Computed values

CaMg$_{2}$CdSe$_{4}$ (space group Fmmm, No. 69) was studied in MACE-MPA-0 (machine-learned potential), where its Hill-averaged shear modulus G$_{H}$ equals 31.47 GPa, its E$_{VRH}$ equals 79.67 GPa, its single-crystal elastic constant C11 equals 98.98 GPa, its single-crystal elastic constant C12 equals 30.60 GPa, its single-crystal elastic constant C13 equals 36.81 GPa and its single-crystal elastic constant C33 equals 105.0 GPa. Sc$_{5}$Ge$_{3}$ (space group P6$_{3}$/mcm, No. 193) ((0001) in-plane biaxial strain of -1.5%) was studied in DFT-r2SCAN (remark: doubtful: the average over energy may be far from the value at the Fermi level itself, and can even change the other way), where its electronic DOS in a window of about ±0.4 eV centered on the Fermi energy equals 0.550 states/eV per atom. Within sX-LDA, SnSi$_{5}$C$_{2}$ (space group Pmm2, No. 25) ([010]–[100] shear strain: +5.4%) is found to have a computed band gap of 0.00 eV. Within HSE06+D3(BJ), TiSn$_{2}$NbSe$_{8}$ (space group P3m1, No. 156) (at the lattice parameters of TiSn$_{2}$NbS$_{8}$) is found to have a computed band gap of 0.00 eV. Within DFT-r2SCAN, Zr$_{2}$Si$_{5}$C$_{4}$Ge$_{3}$ (space group R3m, No. 160) (P = 1 GPa) is found to have an a-axis lattice constant of 3.201 angstrom, a length of lattice vector c of 74.48 angstrom, a crystal density of 4.439 g cm⁻³, an average nearest-neighbor distance of 2.089 angstrom and a Zr-site bond distance averaged over the first neighbor shell of 2.163 angstrom. Within PET-OMat-S (machine-learned potential), Tl$_{3}$GaAlSb$_{5}$ (space group Imm2, No. 44) ((010) in-plane biaxial strain of -0.8%) is found to have a cell volume per atom of 34.9 Å3/atom. Within DFT-PBEsol, Co$_{4}$Rh (space group I4/m, No. 87) (P = 16 GPa) is found to have a computed band gap of 0.00 eV. Within DFT-PBEsol, BaRuN$_{3}$ (space group C2/m, No. 12) is found to have a cell volume per atom of 19.2 Å3/atom.